DFT results

niobium copper germanide NbCuGe2 [P4/nmm, #129] / r2SCAN meta-GGA / V/N 15.2 Å³/atom
calcium indium aluminum sulfide CaInAlS4 [I-4, #82] / r2SCAN meta-GGA / bulk elastic modulus 29 GPa
Ti4Mo2ZnGe [P4/mmm] / r2SCAN meta-GGA / calculated density 7.02 g cm⁻³ / E_compound − E_competing phases 75 meV atom⁻¹ / atomisation energy per atom 4.72 eV per atom / D(E_F) 0.52 per eV per atom
BaHf(BO3)2 [R-3, #148] / DD-r²SCANH with spin-orbit coupling / DD-r2SCANH minimum direct gap minus fundamental gap 0.00 eV
KNa(BH4)2 [P-4m2] / r²SCAN+rVV10 / formation energy from the elements -0.39 eV per atom
ZrICl [P2/m, #10] / r²SCAN+rVV10 / calculated density 5.40 g cm⁻³ / E_compound − E_competing phases 168 meV atom⁻¹ / atomisation energy per atom 4.29 eV per atom / D(E_F) 0.38 per eV per atom
La3YSi4 [Amm2] / r2SCAN meta-GGA / calculated density 5.18 g cm⁻³ / atomisation energy per atom 5.12 eV per atom / D(E_F) 0.637 per eV per atom
radium barium niobium oxide RaBaNb2O7 [Cmc21, #36] / r²SCAN, at 0 K, by one route / spontaneous polarization P_s 33.3 μC cm⁻²
BaGa4 intermetallic [I4/mmm, #139] / r²SCAN, for the best-conducting or the mean polarisation / lowest plasmon resonance energy (max-conductivity or avg. polarization) 12.13 eV
cesium mercury scandium iodide CsHgScI6 [P2/m, #10] / rev-vdW-DF2 / V/N 43.8 Å³/atom
lead mercury fluoride PbHg2F6 [I4/mmm, #139] / HSE06 hybrid DFT / calculated bandgap 2.59 eV
thallium telluride Tl2Te3 [Pbam, #55] / r2SCAN meta-GGA / magnetic moment 0.00 μB per atom
sulvanite-type Cu3TaSe4 / r2SCAN meta-GGA / electronic contribution to the dielectric constant 6.81
strontium tantalum chloride SrTa2Cl12 [I4122, #98], no spin / r²SCAN+rVV10 / bulk elastic modulus 13 GPa
α-Mg3Bi2 / r2SCAN meta-GGA / V/N 27.9 Å³/atom
wurtzite-derived Zn2SbN3 / HSE06 hybrid DFT / V/N 12.9 Å³/atom
NaZr3AsS4 [P3m1, #156] / a learned potential, on a structure that the potential relaxed and DFT didn't / volume of the MLFF-optimized structure without DFT optimization 20.55 Å³/atom / MLFF formation energy E_form of the MLFF-optimised structure without DFT re-optimisation -1.615 eV per atom / MLIP energy above competing phases (MLIP-relaxed structure, no DFT relaxation) 53 meV atom⁻¹
SrSnO3 [Imma] / r2SCAN meta-GGA / hole effective mass in the heaviest direction 3.25 m0 / energy separation to the next band at the valence band maximum 0.54 eV / minimum vertical separation between the two lowest conduction bands near the CBM 3.79 eV / minimum energy spacing between the highest and second-highest valence bands near the band edge 0.14 eV
yttrium thorium phosphide Y6Th9P16 [R-3m, #166] / r2SCAN meta-GGA / magnetic moment 0.00 μB per atom
silver cadmium titanium sulfide Ag2CdTiS4 [I-4, #82] / r²SCAN+rVV10 / V/N 23.0 Å³/atom
Zr2Nb3Mo intermetallic [R-3m, #166] / PBEsol with the coupling to phonons / γ 41.07 mJ/(mol K²)
thallium radium lanthanum fluoride TlRaLaF6 [I4mm, #107] / r2SCAN meta-GGA / V/N 19.9 Å³/atom
CaMn2Bi2 intermetallic [P21/m, #11] / r2SCAN meta-GGA / magnetic moment 0.00 μB per atom
rubidium silver fluoride RbAgF6 [R-3, #148], temperature: 300 / Boltzmann equation in r²SCAN / orientationally averaged κ_lat at 300 K from r2SCAN 0.79 W/(m K) / lowest directional κ_L at 300 K (r2SCAN, phonon BTE) 0.68 W/(m K) / ratio of maximum to minimum directional lattice thermal conductivity at 300 K from the Boltzmann transport equation with the r2SCAN functional 1.49 / r2SCAN BTE mode-averaged phonon linewidth normalized by frequency at 300 K 6.9 % / off-diagonal share of the lattice thermal conductivity at 300 K from r2SCAN Boltzmann transport 23 %
Zr3Ti2Sb3Se [P63/mcm, #193] / r2SCAN meta-GGA / V/N 20.4 Å³/atom
CuAuAl4 intermetallic [I41/amd, #141] / r2SCAN meta-GGA / smallest eigenvalue of the plasma frequency tensor 7.19 eV / planar-surface α_s 31 % / negative of the ratio of the real to the imaginary part of the permittivity at 633 nm 0.48 / R(633 nm) 42 % / visible light transmission (VLT) at 10 nm film thickness 53 %
rubidium copper phosphide Rb3Cu3P2 [R-3m, #166] / r2SCAN meta-GGA / electronic part of the relative permittivity at the r²SCAN level 6.28
Ba4Al4Si4H3 [P3m1, #156] / r2SCAN meta-GGA / magnetic moment 0.06 μB per atom
calcium zinc germanide CaZn2Ge2 [I4/mmm, #139] / r2SCAN meta-GGA / planar-surface α_s 48 % / negative of the ratio of the real to the imaginary part of the permittivity at 633 nm 0.00 / R(633 nm) 52 % / T_vis (10 nm film) 17 %
LiIrGa [P63/mmc] / r2SCAN meta-GGA / bulk elastic modulus 156 GPa
lithium nickel iron oxide LiNi2FeO4 [I4/mmm, #139] / HSE06 hybrid DFT / V/N 8.9 Å³/atom
terbium bismuth niobium oxide TbBiNb2O8 [P2, #3] / r2SCAN meta-GGA / calculated density 7.40 g cm⁻³ / E_compound − E_competing phases 14 meV atom⁻¹